Calculated properties

crystal & system & theory & number of gauche defects in the tails [per cell] & average number of bonds anchoring the adsorbate to the surface [per molecule] & average O(molecule)–Ni(surface) bond distance [Å] \\
\hline
bare Ni(111) substrate & ordered monolayer of the sulfonic acid C12H26O3S (R-SO3H → RSO3* + ½ H2, R = dodecyl), 1-molecule cell, 3.85 molecules/nm² & rev-vdW-DF2 & 0 & 2 & 1.96 \\